First-principles data

amorphous Si3N4 with 4.3 NH2 and 4.3 NH per nm², reaction NH2* + triazole → C2H2N3* + NH3 (triazole = 1,2,4-triazole), 1.16 nm² cell by r2SCAN+rVV10 (remark: this method missed its lab check on barriers; a lower path may exist; its edge-sharing tetrahedra may be unusually reactive; one patch of a glass that a learned potential made; the slab has a lower form) -> activation barrier relative to the adsorbed state 1.41 eV, ETS relative to the separated reactants 0.33 eV
gas-phase bond fission of V(O)H2 yielding VH2 + O by ωB97M-V//ωB97X-D3(BJ) (remark: not checked against measurements; unsure, as CCSD(T) disagrees) -> D_0 5.98 eV
dissociation step *CH2CH → *CH2 + *CH on the (10-15) facet of Ru by rev-vdW-DF2 (remark: this method missed its lab check) -> Ea from the adsorbed reactant 1.04 eV
2H-WS2 [P63/mmc], Sb-on-W substitution by DD-RSH-CAM (remark: this method missed its lab check) -> max. stable charge state q 0.00 e
gas-phase reaction Hf(MeCp)Et3 → Hf(MeCp)HEt2 + C2H4 by transition-state theory on r2SCAN-D4//ωB97M-V (remark: not checked against measurements; the saddle lies below the separated products) -> log10 of the first-order rate coefficient at the high-pressure limit, in s⁻¹, at 200 °C -0.3, log10 of the first-order rate coefficient at the high-pressure limit, in s⁻¹, at 300 °C 1.9, log10 of the first-order rate coefficient at the high-pressure limit, in s⁻¹, at 400 °C 3.4
the reactant complex of the gas-phase oxidative addition CuCl + H2O → CuH(OH)Cl, singlet by ωB97X-D3(BJ) -> length of the O–H bond that is cleaved in the reaction 0.97 Å, Mayer bond order of the O–H bond broken in the reaction 0.96, d(Cu–O) for the bond formed by the reaction 1.97 Å, Mayer bond order of the new Cu–O bond made by the reaction 0.37, d(Cu–H) for the bond formed by the reaction 2.53 Å, Mayer bond order of the new Cu–H bond made by the reaction 0.00
interstitial O in amorphous InGaZnO4 (cooled at 3 K/ps), at a site where it rests at charge 0 as a peroxide ion, with O bonded to In at 2.19 Å, In at 2.22 Å, Zn at 2.26 Å, and O bonded to Ga at 2.10 Å, Zn at 2.11 Å by HSE06 (relaxed in HSE06) (remark: a learned potential made the glass; not checked against measurements, and a related check on crystals missed; one site in one model) -> effective correlation energy U -0.57 eV
a-InGaO (In:Ga = 3:1), In atom (bonded to 5 O at 2.04 to 2.20 Å), defect-free, quenched sample 4 by r²SCAN (remark: such values missed their lab check, which had only other elements; a learned potential made the glass) -> C_Q(¹¹⁵In) -147 MHz, quadrupole asymmetry parameter η 0.80
aqueous-phase reaction of HF, aided by H3O⁺, with the silicon nitride model compound Si(NH2)3-NHSi(OH)3 to break the Si–N bond, 3 further explicit waters, etchant at 1 mol/L, its parts already together, associative path by r2SCAN-D4/SMD//B3LYP-D4 (remark: this method missed its lab check; the change with temperature is unreliable; probably overstates the barrier, as another protonated group would leave first; another path, with a much lower barrier, may be taken instead; ωB97M-V's Si-N barriers are far below those from measured etch rates) -> log₁₀(k_TST/s⁻¹) per bond (80 °C, [preassociated etchant] = 1 M) 3.6
clean Mo(110), reaction Hf(NMe2)4 → Hf(NMe2)3* + NMe2* (dissociative adsorption), 1.12 nm² cell by r2SCAN+rVV10 (remark: not checked against measurements) -> energy of adsorption before reaction, with negative values for bound states -3.72 eV, reaction energy from separated reactants to product -3.84 eV
*AlCl2F → *AlCl2 + *F on the Al/Rh-terminated RhAl(110) facet by r2SCAN+rVV10//rev-vdW-DF2 (remark: the same calculation in rev-vdW-DF2 missed its lab check) -> Ea from the adsorbed reactant 0.88 eV, TS energy vs. gas-phase reactant -1.42 eV
monoclinic HfO2 [P21/c], interstitial F, net spin 2 μB at charge +1 and 1 μB at charge 0, in a metastable form at charge 0 by HISS (remark: the same atoms are lower as another defect; such values missed their lab check) -> effective vibrational energy ħΩ of the charge +1 state along the +1/0 configuration coordinate 29 meV, relaxation energy in charge state 0, from the equilibrium geometry of charge state +1 1.73 eV, Huang-Rhys parameter for charge state 0, from the relaxed geometry of charge state +1 51, effective vibrational energy ħΩ of the charge 0 state along the +1/0 configuration coordinate 30 meV, PL band width W(0 K) for electron capture by the +1 state 0.60 eV